Calculated properties

[MACE-MPA-0 (machine-learned potential)] CdZnTe2 in R3m, rhombohedral: lowest ω_opt(Γ) (< 0 if imaginary) = 23.67 1/cm
[r2SCAN+rVV10] Zr3S4Te2 in P-3m1, trigonal, at 6 GPa: V/N = 22.5 Å^3/atom
[GFN1-xTB (tight binding)] SnGe3Si6 in I-4m2, -2% uniaxial strain along [110]: V/N = 23.4 Å^3/atom
[HSE] YAl2Ga2 in I4/mmm, tetragonal: theoretical VBM–CBM gap = 0.00 eV
[GFN1-xTB (tight binding)] B3N2P in R32: incompressibility = 62 GPa
[DFT-LDA] Mo2SbP in Pmn21, orthorhombic: theoretical VBM–CBM gap = 0.00 eV
[HSE] HgGa2Se2Te2 in C2, monoclinic: V/N = 29.6 Å^3/atom
[HSE] Hf2AlN3 in Immm, orthorhombic: average DOS within approximately ±0.2 eV of the Fermi level = 0.192 states/eV per atom